tetragonal Ni3Pt2Co4Fe5 (space group P4mm, tetragonal) by SevenNet-l3i5 (machine-learned potential) (remark: doubtful: it relaxed to a cell whose proportions differ from the given one's by over 8%) -> shear modulus (Hill average) 69.66 GPa, Young's modulus (Hill average) 182.5 GPa, elastic constant C11 215.9 GPa, elastic constant C12 98.40 GPa, elastic constant C13 157.8 GPa, elastic constant C33 212.2 GPa
rock-salt LaN by PET-OMat-S (machine-learned potential) -> shear modulus (Hill average) 65.05 GPa, Young's modulus (Hill average) 164.9 GPa, elastic constant C11 201.3 GPa, elastic constant C12 76.51 GPa, elastic constant C44 66.89 GPa
GeCSi4N8 (space group R3m) by PET-OMAD-S (machine-learned potential) -> shear modulus (Hill average) 138.8 GPa, Young's modulus (Hill average) 341.6 GPa, elastic constant C11 507.3 GPa, elastic constant C12 94.01 GPa, elastic constant C13 63.38 GPa, elastic constant C33 449.4 GPa
hexagonal FePd (space group P-6m2, hexagonal) by EAM (force field) -> shear modulus (Hill average) 46.58 GPa, Young's modulus (Hill average) 127.4 GPa, elastic constant C11 250.2 GPa, elastic constant C12 157.2 GPa, elastic constant C13 102.3 GPa, elastic constant C33 229.0 GPa
SnPtS4 (space group P2/m) by PET-OMat-S+D3(BJ) (machine-learned potential) -> shear modulus (Hill average) 31.26 GPa, Young's modulus (Hill average) 77.02 GPa, Poisson's ratio (Hill average) 0.232
tetragonal NbHfSi2O8 (space group I-4m2, tetragonal) by MACE-MPA-0 (machine-learned potential) -> shear modulus (Hill average) 88.90 GPa, Young's modulus (Hill average) 232.8 GPa, elastic constant C11 346.1 GPa, elastic constant C12 77.47 GPa, elastic constant C13 143.3 GPa, elastic constant C33 449.4 GPa
orthorhombic NbPb2TiO6 (space group Pmm2, orthorhombic) by MACE-MPA-0 (machine-learned potential) -> shear modulus (Hill average) 38.26 GPa, Young's modulus (Hill average) 98.27 GPa, Poisson's ratio (Hill average) 0.284, longitudinal speed of sound in a polycrystal 4.009 km/s, transverse speed of sound in a polycrystal 2.200 km/s, elastic Debye temperature 305.3 K
monoclinic InAgB4C4 (space group P2/m, monoclinic) by PET-MAD-S 1.6 (machine-learned potential) -> shear modulus (Hill average) 58.88 GPa, Young's modulus (Hill average) 154.8 GPa
HgS (space group P63mc), started as P63mc (form 2) by DFT (PBEsol) -> shear modulus (Hill average) 15.70 GPa, Young's modulus (Hill average) 43.32 GPa, elastic constant C11 82.96 GPa, elastic constant C12 53.21 GPa, elastic constant C13 43.70 GPa, elastic constant C33 91.85 GPa
tetragonal AuLaSb2 (space group P4/nmm, tetragonal) by PET-OMat-S (machine-learned potential) -> shear modulus (Hill average) 28.66 GPa, Young's modulus (Hill average) 74.34 GPa, elastic constant C11 97.61 GPa, elastic constant C12 38.80 GPa, elastic constant C13 49.96 GPa, elastic constant C33 77.36 GPa
rhombohedral Hf3GeO8 (space group R-3, rhombohedral) by DFT (PBEsol) -> shear modulus (Hill average) 102.4 GPa, Young's modulus (Hill average) 271.4 GPa, elastic constant C11 417.0 GPa, elastic constant C12 203.0 GPa, elastic constant C13 156.7 GPa
monoclinic Pb5S2Se3 (space group C2/m, monoclinic) by MACE-MPA-0 (machine-learned potential) -> shear modulus (Hill average) 22.48 GPa, Young's modulus (Hill average) 57.94 GPa, Poisson's ratio (Hill average) 0.288, longitudinal speed of sound in a polycrystal 3.145 km/s, transverse speed of sound in a polycrystal 1.715 km/s, elastic Debye temperature 185.3 K
rock-salt ScN (space group Fm-3m, cubic) by SevenNet-l3i5 (machine-learned potential) -> shear modulus (Hill average) 139.9 GPa, Young's modulus (Hill average) 339.9 GPa, elastic constant C11 373.7 GPa, elastic constant C12 110.8 GPa, elastic constant C44 145.9 GPa, Poisson's ratio (Hill average) 0.214
Y4GaAlSb6 (space group Pm) by PET-OMat-S (machine-learned potential) -> shear modulus (Hill average) 10.85 GPa, Young's modulus (Hill average) 28.48 GPa, Poisson's ratio (Hill average) 0.312, longitudinal speed of sound in a polycrystal 2.697 km/s, transverse speed of sound in a polycrystal 1.409 km/s, elastic Debye temperature 151.1 K
rhombohedral GaScN2 (space group R-3m, rhombohedral) by AM05 -> shear modulus (Hill average) 112.7 GPa, Young's modulus (Hill average) 287.4 GPa, elastic constant C11 422.1 GPa, elastic constant C12 127.0 GPa, elastic constant C13 99.14 GPa
tetragonal AlScBi2O6 (space group P4/mmm, tetragonal) by DFT (PBEsol) -> shear modulus (Hill average) 97.92 GPa, Young's modulus (Hill average) 249.0 GPa, elastic constant C11 317.5 GPa, elastic constant C12 131.5 GPa, elastic constant C13 102.1 GPa